First-principles data

| Formula | Case | Method | Remark | E_seg relative to the same defect in bulk MoSi2 (negative = bound) [eV] |
|---|---|---|---|---|
| diffusion of the Mo self-interstitial along the coincidence interface of tetragonal MoSi2(110) with two sheets of graphene | 4:13 surface unit cell match, twist angle 13.9°, graphene strain 2.1% and 1.8% | r2SCAN+rVV10 | the same calculation in r2SCAN missed its lab check; an idealized interface | -7.14 |
| diffusion of the Si vacancy along the (114)[1-10] symmetric tilt grain boundary in C11b MoSi2 | - | RPBE | not checked against measurements | -2.33 |
| diffusion of the Si vacancy along the coincidence interface of tetragonal MoSi2(110) with Ti(0001) | surface cell ratio 4:9, misorientation 0.1°, Ti strain ε1 = 2.8%, ε2 = 2.5% | r2SCAN | this method missed its lab check; an idealized interface | -1.78 |
| diffusion of the Mo vacancy along the coincidence interface of tetragonal MoSi2(110) with Si-terminated 3C-SiC(111) | commensurate 4:9 interface supercell, rotated 0.1°, SiC strained -2%/-2.3% | r2SCAN | this method missed its lab check; an idealized interface; may depend on the cell's width | -1.60 |
| diffusion of the Si self-interstitial along the coincidence interface of tetragonal MoSi2(110) with N-terminated TiN(111) | commensurate 4:9 interface supercell, rotated 0.1°, TiN strained 0.9%/0.6% | r2SCAN | this method missed its lab check; an idealized interface | -5.92 |